First-principles data

r2SCAN meta-GGA gives F_{C} in 4H-carborundum (4H polytype, charge +1, Cs symmetry, atom: the defect's F, with 2 Si as neighbours) an angle between two F–Si bonds at the central fluorine atom of 150 °.